Crystal  Symmetry  Case  Method  IP [eV]
HgMgTeSe  No. 160  (11-20) slab  r2SCAN+rVV10  5.36
iron mononitride  No. 216  (110) slab  DFT (r2SCAN)  4.37
ZnCu2SiTeS3  No. 31  (110) slab  DFT (r2SCAN)  4.99
KCuSe  P63/mmc  (11-24) surface  r2SCAN+rVV10  3.33
ordered Mg0.25Hg0.75S  No. 215  (100) slab  DFT (r2SCAN)  6.04